Formula	Space group	System	Functional	Remark	Volume [Å³ per atom]
Al2Ga2P3As	Pm	at 2 GPa	GFN1-xTB (tight binding)	-	21.4
NaAsF6	Fm-3m	-	PBEsol	doubtful	16.5